Simulation summary

With r2SCAN+rVV10, we obtain for HgPd2Te6 [R-3] a shear modulus of 24 GPa and a Young's modulus of 63 GPa.